Computed values

compound; space group; case; theory; remark; result
ZnCdHg2S4; Pm; 2 + 2 superlattice; Stillinger-Weber (force field); -; volume 23.6 Å³ per atom
AuAgInSn; Pmm2; 1 + 1 superlattice; MACE-MPA-0 (machine-learned potential); doubtful: it relaxed to a cell whose proportions differ from the given one's by over 8%; bulk modulus 45 GPa
tin disulfide; -; atomically thin sheet, two layers, parallel, S over S; LDA; -; ionization energy 6.90 eV
Li4Cu2GeSb; P-4m2; 2 + 2 superlattice; MACE-MPA-0 (machine-learned potential); -; volume 14.6 Å³ per atom
WSeTe; -; atomically thin sheet; vdW-DF; doubtful: it includes the strain energy of another functional's geometry; formation energy 0.00 eV per atom
WSSe; -; sheet, two layers, turned 180°, S over a hollow; PBE+D3(BJ); doubtful; ionization energy 4.33 eV
CsInCl3; Fm-3m; -; PBE; -; hole mass (harmonic mean over directions) 0.748 m_e
Fe2CoNi; P4/mmm; -; MACE-MPA-0 (machine-learned potential); -; formation energy 0.02 eV per atom
CoNiSi2Ge2; P4/mmm; 2 + 2 superlattice; PBE; -; volume 14.2 Å³ per atom
Y3SiGeF; P-4m2; 2 + 2 superlattice; PBEsol; -; volume 22.9 Å³ per atom
ordered Ge0.5Sn0.5O2; P21/m; -; PBEsol; -; electron effective mass 0.23 electron masses
tungsten disulfide; -; atomically thin sheet, two layers, parallel, S over W; HSEsol; -; calculated band gap 1.93 eV